Calculated properties

DFT (r2SCAN) gives monoclinic WVO4 (P21/c) (FM ordering) a net magnetization of 0.5 μB/atom.

DFT (PBEsol) predicts that FeAl (Pm-3m) (+2% uniaxial strain along [001], other dimensions held) has a net magnetization of 0.4 μB/atom.